First-principles data

1. CaLi2C (P6/mmm): DFT-r2SCAN ρ 1.61 g/cm^3, E_coh 2.90 eV atom⁻¹, density of states at the Fermi energy 0.413 per eV per atom